First-principles data

Calculations on NiRu3Rh2 (P-1, No. 2) with r²SCAN yield a magnetization M of 0.12 μ_B/atom.

With r²SCAN, we obtain for YRuCuGe2 (I-4m2, No. 119) a magnetization M of 0.00 μ_B/atom.

With r2SCAN+U, we obtain for Rb2Cr3MoF12 (C2/m) a magnetization M of 0.44 μ_B/atom.

With r2SCAN+U, we obtain for Cu2Fe5(PO4)6 (P-1, No. 2) a magnetization M of 0.00 μ_B/atom.

With r2SCAN+U, we obtain for CuNi2Mn3(PO4)6 (P1) a magnetization M of 0.22 μ_B/atom.

With r2SCAN+rVV10, we obtain for BaGdCuTeSe2 (Cmcm, No. 63) a magnetization M of 0.00 μ_B/atom.

With r2SCAN+rVV10, we obtain for C12H13CuN3O8 (P-1, No. 2) a magnetization M of 0.00 μ_B/atom.

Calculations on TaMnAl (Imma, No. 74) with r²SCAN yield a magnetization M of 0.00 μ_B/atom.

Calculations on MnNi2Cu (P4/mmm, No. 123) with r²SCAN yield a magnetization M of 1.22 μ_B/atom.

Calculations on C15H13MnN2O4 (P-1) with r2SCAN+rVV10 yield a magnetization M of 0.00 μ_B/atom.

Calculations on Co3ZnB2 (C2/m) with r²SCAN yield a magnetization M of 0.00 μ_B/atom.

With r2SCAN+U+rVV10, we obtain for V3(PO4)4 (C2/c) a magnetization M of 0.13 μ_B/atom.

With r2SCAN+rVV10, we obtain for MnTi3S8 (R-3m, No. 166) a magnetization M of 0.00 μ_B/atom.

Calculations on Ti5Pd6Zn (Immm, No. 71) with r²SCAN yield a magnetization M of 0.00 μ_B/atom.

Calculations on LiNi2TeO6 (R3, No. 146) with r2SCAN+U yield a magnetization M of 0.00 μ_B/atom.

With r²SCAN, we obtain for FeIrCuGa (F-43m, No. 216) a magnetization M of 0.79 μ_B/atom.